(100)-oriented BPSe₄ surface (I4̄), 11.2 Å film / r2SCAN+rVV10 / ionization energy 5.5 eV
Sr₂SnO₄ (distrontium stannate) (Cmce), (110) facet, 5.2 Å film / HISS / ionization energy 5.9 eV
(110)-oriented CrF₈Sc₂ surface (C2/m), 5.1 Å film / DFT-PBEsol / ionization energy 5.5 eV
In₄SSe₃, neutral Se monovacancy (site 3 of 6) in a sheet, 32-atom cell / hybrid DFT (HSE06) (remark: doubtful) / ionization energy 5.9 eV
Sr2TiPtO6 (I4/m), (100) surface, 5.5 Å film / hybrid DFT (HSE06) / ionization energy 5.8 eV
InTaO₄ (indium orthotantalate) (Cmmm), (100) facet, 13.5 Å film / DFT-PBEsol / ionization energy 7.0 eV
(112̄0)-oriented CdHg₃S₂Te₂ surface (R3m), 10.9 Å film / DFT (r2SCAN) / ionization energy 5.5 eV
(010)-oriented Pb₅S₄Te surface (Immm), 12.1 Å film / DFT (r2SCAN) / ionization energy 4.5 eV
(112̄0)-oriented CdGaSbTe surface (R3m), 4.4 Å film / DFT (r2SCAN) / ionization energy 5.4 eV
(112̄0)-oriented GePb₄Te₅ surface (R3̄m), 8.9 Å film / DFT (r2SCAN) / ionization energy 4.9 eV
α-CsReO4 (I41/amd), (001) surface, 14.7 Å film / BLYP / ionization energy 7.2 eV
CoMn₂O₆, neutral O monovacancy (next to 1 Co and 2 Mn) in a sheet, 27-atom cell / hybrid DFT (HSE06) (remark: not the ground state; doubtful: the cell's symmetry or starting geometry may have kept it from a lower structure) / ionization energy 8.7 eV
Cu₂S₃Zr, neutral S monovacancy (next to 2 Cu and 2 Zr) in a sheet, 36-atom cell / mTASK (remark: doubtful) / ionization energy 5.2 eV
(010)-oriented wolframite-type scandium orthoniobate surface (P2/c), 17.0 Å film / DFT (r2SCAN) / ionization energy 7.3 eV
O₅SeU (P2₁/m), sheet, 2 layers / HISS / ionization energy 8.7 eV
(010)-oriented BeCs₂O₂ surface (C2/m), 11.7 Å film / hybrid DFT (HSE06) / ionization energy 3.7 eV
Pb2Sn2SeTe3 (C2/m), (010) surface, 4.4 Å film / hybrid DFT (HSE06) / ionization energy 4.9 eV
(100)-oriented NaRbSe surface (P4/nmm), 7.2 Å film / HSEsol / ionization energy 4.3 eV
Mo3S2Se4, neutral S vacancy (site 1 of 2) in a sheet, 27-atom cell / DFT-PBEsol (remark: doubtful) / ionization energy 5.1 eV
ZrSe2I2, Hf substituting for Zr in a sheet, 25% Hf / HSE12s / ionization energy 6.4 eV
(010)-oriented AlAs₂Ga₅P₄ surface (Cm), 11.7 Å film / DFT (r2SCAN) / ionization energy 5.5 eV
HfS2Cl2, Te substituting for Cl in a sheet, 1 in 12 / DFT (LDA) / ionization energy 6.0 eV
NiRe₂O₈ (nickel(II) perrhenate) (P3̄m1), sheet, 1 layer / rVV10 / ionization energy 7.8 eV
(001)-oriented BaSe₃Si surface (C2/m), 16.0 Å film / rev-vdW-DF2 / ionization energy 5.1 eV